crystal & space group & case & method & result \\
\hline
YAl3C3 & P63/mmc & - & r²SCAN & calculated lowest direct bandgap 1.23 eV \\
AgLiB$_{2}$O$_{4}$ & P1 & - & r²SCAN+rVV10 & energy above the lowest-energy combination of other phases 53 meV/atom \\
AuCs$_{2}$BrCl$_{6}$ & C2/m & - & r²SCAN+rVV10 & mass density 3.85 g/cc; crystal binding energy relative to isolated atoms 2.73 eV atom⁻¹ \\
Cu$_{2}$GeS$_{3}$ (copper germanium sulphide) & P3$_{1}$ & - & r²SCAN & cell volume per atom 18 Å³/atom \\
Mn2CrBr6 & Pnnm & - & r²SCAN+U+rVV10 & cell volume per atom 26 Å³/atom \\
BiRa$_{2}$I & I4$_{1}$/amd & - & HSE & calculated lowest direct bandgap 1.09 eV \\
SnNb$_{2}$B$_{2}$ & P$\bar{6}$m2 & - & GGA-PBE & formation energy from the elements -0.5 eV atom⁻¹ \\
Ta2Re & P-3m1 & - & r²SCAN & cell volume per atom 17 Å³/atom \\
Al$_{4}$Co$_{2}$Cs$_{3}$F$_{21}$ & Cmcm & - & r²SCAN+rVV10 & magnetic moment per atom 0.0 Bohr magnetons per atom \\
CsNa2Sb & Fm-3m & - & AFQMC on cohesion (with the RPA's size correction) & auxiliary-field QMC cohesive energy E$_{coh}$ 1.96 eV atom⁻¹; correlation share of E$_{coh}$ 57 % \\
AlTaCo$_{2}$ & Fm$\bar{3}$m & compare: mixture & RPBE & DFT-RPBE band gap energy E$_{g}$ 0.00 eV \\
half-Heusler BiNiGd & - & - & r²SCAN & maximum local magnetic moment 7.06 Bohr magnetons; saturation magnetisation μ_0M_s 0.00 T; min(E$_{non}$-FM) − E$_{FM}$ -5.5 meV per magnetic atom \\